* lithium gold fluoride Li₂Au₃F₆ (C2/m): PBEsol (remark: doubtful: it relaxed to a cell whose proportions differ from the given one's by over 8%) formation energy per atom -1.32 eV per atom
* hexagonal CdS: LDA formation energy per atom -0.68 eV per atom; vs measured: formation enthalpy = -161.9 kJ/mol (single crystal, 298 K)
* InAl4Sb5 (Cm): MS2 (remark: doubtful: it includes the strain energy of another functional's geometry) formation energy per atom -0.19 eV per atom
* titanium bismuth scandium oxide TiBiSc₂O₆ (R3): PBEsol formation energy per atom -2.80 eV per atom
* LaYSc2O6 (Pm): WC (remark: doubtful: it includes the strain energy of another functional's geometry) formation energy per atom -3.49 eV per atom
* KLiTaNbO₆ (C2): WC (remark: doubtful: it includes the strain energy of another functional's geometry) formation energy per atom -2.60 eV per atom
* HFeSe₂ (Cmcm): WC (remark: doubtful: it includes the strain energy of another functional's geometry) formation energy per atom -0.03 eV per atom
* lanthanum chromium germanide LaCrGe₂ (Cmcm): PBE (remark: doubtful: it includes the strain energy of another functional's geometry) formation energy per atom -0.41 eV per atom